Calculated properties

crystal; space group; case; functional; remark; result
Ba2La2NiTe2O12; #148; neutral Ni self-interstitial, 38-atom simulation cell; r2SCAN+rVV10; doubtful: the moment doesn't fit the electron count, so bands are partly filled on this k-mesh; "total spin moment ms of the cell 4.152 μB; largest local magnetic moment (spin contribution) 1.474 μB"
Sr2OI2; Ibam; S substituting for I, 1 in 12; PBEsol; -; "total spin moment ms of the cell 1 μB; largest local magnetic moment (spin contribution) 0.554 μB"
zinc metavanadate (ZnV2O6); #38; neutral Zn self-interstitial, 36-atom simulation cell; PBEsol+U; doubtful; total spin moment ms of the cell 2 μB
Hg2Zn5S6Te; #160; Bi replacing S (site 2 of 6), 1 out of 18; r2SCAN+D3(BJ)-ATM; doubtful; "total spin moment ms of the cell 0.472 μB; largest local magnetic moment (spin contribution) 0.124 μB"
Cs2LiCoC6N6; #225; neutral Cs monovacancy, 32-atom simulation cell; HSE06; -; total spin moment ms of the cell 1 μB
rock-salt yttrium mononitride; -; Ru replacing Y, doped with 6.25% ruthenium; r2SCAN+rVV10; -; "total spin moment ms of the cell 1 μB; largest local magnetic moment (spin contribution) 0.613 μB"
BWO (Bi2WO6); #136; neutral interstitial H atom, 36-atom simulation cell; AM05; -; total spin moment ms of the cell 0.999 μB
NaLiCO3; P-62m; Cl substituting for O (5-fold site), 1 in 18; rev-vdW-DF2; -; "total spin moment ms of the cell 1 μB; largest local magnetic moment (spin contribution) 0.269 μB"
L12 CrPt3; Pm-3m; Cu substituting for Cr, 1 in 8; r2SCAN+rVV10; doubtful; total spin moment ms of the cell 20.29 μB
ferroelectric orthorhombic hafnia; -; Sc replacing Hf, 1 out of 8; r2SCAN; -; "total spin moment ms of the cell 0.992 μB; largest local magnetic moment (spin contribution) 0.483 μB"
TaS2H; #160; P replacing S (site 1 of 2), 1 out of 14; LAK; -; "total spin moment ms of the cell 1 μB; largest local magnetic moment (spin contribution) 0.269 μB"
cesium sodium copper phosphide CsNaCuP; #11; Si replacing P, 1 out of 8; LDA; doubtful: the moment doesn't fit the electron count, so bands are partly filled on this k-mesh; "total spin moment ms of the cell 0.749 μB; largest local magnetic moment (spin contribution) 0.361 μB"
palladium tetrafluoride (PdF4); #109; Au replacing Pd, 1 out of 8; WC; -; "total spin moment ms of the cell 1 μB; largest local magnetic moment (spin contribution) 0.282 μB"
NaSr2LaS4; P2/m; neutral S vacancy (next to 1 La, 2 Na and 3 Sr), 32-atom cell; r2SCAN+D4; doubtful: the moment doesn't fit the electron count, so bands are partly filled on this k-mesh; "total spin moment ms of the cell 1.046 μB; largest local magnetic moment (spin contribution) 0.054 μB"
In3Al5N8; Cm; neutral In vacancy (site 3 of 3), 48-atom cell; r2SCAN+D3(BJ); -; "total spin moment ms of the cell 3 μB; largest local magnetic moment (spin contribution) 0.602 μB"
LiSrBO3; #14; Ge replacing B, 1 out of 4; PBEsol; -; "total spin moment ms of the cell 1 μB; largest local magnetic moment (spin contribution) 0.135 μB"
stannite Cu2HgGeS4; -; Re replacing Ge, 1 out of 4; r2SCAN; -; "total spin moment ms of the cell 1.074 μB; largest local magnetic moment (spin contribution) 0.520 μB"
2H-silicon carbide; -; Li replacing Si, 1 out of 36; r2SCAN+D3(BJ); -; "total spin moment ms of the cell 3 μB; largest local magnetic moment (spin contribution) 0.368 μB"
ilmenite zinc metastannate; -; Mn replacing Sn, 1 out of 8; vdW-DF-C09; -; "total spin moment ms of the cell 3 μB; largest local magnetic moment (spin contribution) 2.689 μB"
Cs2Sb; Pnma; neutral Cs vacancy (11-fold site), 48-atom cell; r2SCAN; -; total spin moment ms of the cell 0.998 μB
tantalum tetratelluride (TaTe4); #15; Co replacing Ta, 1 out of 6; PBEsol+SOC; doubtful: the moment doesn't fit the electron count, so bands are partly filled on this k-mesh; "total spin moment ms of the cell 2.9 μB; largest local magnetic moment (spin contribution) 1.716 μB; largest orbital moment magnitude on any atom 0.055 μB"
BiGaO2S; #99; P replacing S, 1 out of 6; PBEsol; -; "total spin moment ms of the cell 0.999 μB; largest local magnetic moment (spin contribution) 0.241 μB"
In4PAs3; P2221; Si substituting for As (site 3 of 3), 1 in 12; r2SCAN+D3(BJ); doubtful; "total spin moment ms of the cell 0.222 μB; largest local magnetic moment (spin contribution) 0.059 μB"
intermetallic NbCrNi14; #123; neutral Nb on the Ni site (site 5 of 5), 32-atom simulation cell; BEEF-vdW; doubtful; total spin moment ms of the cell 4.683 μB
SnGe4Si7; #156; neutral Si monovacancy (site 2 of 7), 36-atom simulation cell; PBEsol; doubtful; "total spin moment ms of the cell 0.375 μB; largest local magnetic moment (spin contribution) 0.056 μB"
sodium hexafluorobismuthate (NaBiF6); #148; neutral F monovacancy, 32-atom simulation cell; r2SCAN+D3(BJ)-ATM; -; "total spin moment ms of the cell 1 μB; largest local magnetic moment (spin contribution) 0.167 μB"
calcium chromium hafnium oxide CaCr2HfO6; #146; neutral Ca monovacancy, 40-atom simulation cell; r2SCAN+rVV10; -; "total spin moment ms of the cell 2 μB; largest local magnetic moment (spin contribution) 2.529 μB"
Li2MnTeO6; #146; vanadium replacing Te, 1 out of 4; HISS; -; "total spin moment ms of the cell 11 μB; largest local magnetic moment (spin contribution) 2.782 μB"
zircon-type lutetium orthovanadate; -; W replacing Lu, 1 out of 6; r2SCAN; -; total spin moment ms of the cell 3 μB
ferroelectric LiNbO3; R3c; Ga substituting for Nb, 1 in 8; r2SCAN-L; -; "total spin moment ms of the cell 2 μB; largest local magnetic moment (spin contribution) 0.485 μB"
Ag2Ga2STe3; #5; P replacing Te (site 1 of 2), 1 out of 12; r2SCAN+D4; -; "total spin moment ms of the cell 1 μB; largest local magnetic moment (spin contribution) 0.275 μB"
LaTaO4; Cmc21; C substituting for O (site 1 of 4), 12.5% C; PBEsol; -; "total spin moment ms of the cell 2 μB; largest local magnetic moment (spin contribution) 1.013 μB"